Calculated properties

Compound  Space group  System  Theory  Remark  Result
rhombohedral CuPt$_3$CaBa  R3m  -  HSE06 hybrid DFT  -  density of states within about 0.4 eV of the Fermi level 0.399 states/eV per atom; shear modulus (Hill average) 38.84 GPa; Young's modulus (Hill average) 103.5 GPa; Poisson's ratio (Hill average) 0.333; longitudinal speed of sound in a polycrystal 3.647 km/s; transverse speed of sound in a polycrystal 1.825 km/s
Ni9SiSb2  P4/mmm  neutral Ni-on-Sb antisite, 48-atom cell  r2SCAN+rVV10  -  density of states within about 0.4 eV of the Fermi level 0.737 states/eV per atom; spin polarisation near the Fermi level -9.49 %; net spin moment of the cell 1.231 μB; largest spin moment on one atom 0.819 μB
tetragonal Zr$_2$Sb  I4/mmm  neutral zirconium vacancy defect (Vac$_\text{Zr}$) (5-fold site), periodic cell with 30 atoms  GAM  -  density of states within about 0.4 eV of the Fermi level 0.754 states/eV per atom
V5Cu  C2/m  Zn substituting for Cu, 1 in 4  r2SCAN meta-GGA  -  density of states within about 0.4 eV of the Fermi level 1.110 states/eV per atom
monoclinic Pt$_5$Ge$_2$  C2/c  -  HSE06 hybrid DFT  -  density of states within about 0.4 eV of the Fermi level 0.369 states/eV per atom
trigonal CoHf$_6$P$_2$  P31m  -  GGA-PBEsol  -  density of states within about 0.4 eV of the Fermi level 0.698 states/eV per atom
monoclinic NbTi$_3$Zr$_2$N$_6$  Pm  neutral zirconium on the titanium site (Zr$_\text{Ti}$) (site 1 of 3), periodic cell with 24 atoms  r2SCAN+SOC  -  density of states within about 0.4 eV of the Fermi level 0.361 states/eV per atom
triclinic Zr$_7$C$_2$N$_5$  P$\bar{1}$  neutral zirconium vacancy defect (Vac$_\text{Zr}$) (next to 6 N), periodic cell with 28 atoms  GGA-PBEsol  -  density of states within about 0.4 eV of the Fermi level 0.225 states/eV per atom
monoclinic In$_2$Cu$_9$Sc  C2/m  neutral copper vacancy defect (Vac$_\text{Cu}$) (site 1 of 3), periodic cell with 36 atoms  HSE06 hybrid DFT  -  density of states within about 0.4 eV of the Fermi level 0.392 states/eV per atom
monoclinic NiPtTi$_6$Si$_8$  Pm  neutral titanium vacancy defect (Vac$_\text{Ti}$) (site 3 of 6), periodic cell with 32 atoms  HISS  -  density of states within about 0.4 eV of the Fermi level 0.357 states/eV per atom
Y8Au4MgInGa2  P2/m  -  N12  -  density of states within about 0.4 eV of the Fermi level 0.830 states/eV per atom
orthorhombic Al$_3$AgSc$_4$  Pmmm  substitutional lanthanum on the scandium site (La$_\text{Sc}$) (next to 8 Al), 1 of 16 replaced  HSE06 hybrid DFT  -  density of states within about 0.4 eV of the Fermi level 0.463 states/eV per atom
cubic W$_2$NbTa  F$\bar{4}$3m  substitutional zirconium on the tantalum site (Zr$_\text{Ta}$), 25% Zr substitution  GGA-PBEsol  -  density of states within about 0.4 eV of the Fermi level 0.788 states/eV per atom
tetragonal ZnPd$_2$Zr$_3$  P4mm  neutral zinc vacancy defect (Vac$_\text{Zn}$), periodic cell with 24 atoms  r2SCAN+SOC  -  density of states within about 0.4 eV of the Fermi level 0.804 states/eV per atom
hexagonal Al$_3$Ir  P6$_3$/mmc  substitutional gallium on the iridium site (Ga$_\text{Ir}$), 12.5% Ga substitution  GGA-PBEsol  doubtful  density of states within about 0.4 eV of the Fermi level 0.303 states/eV per atom
tetragonal Nb$_3$Si$_2$  P4/mbm  -  HSE12s  -  density of states within about 0.4 eV of the Fermi level 0.446 states/eV per atom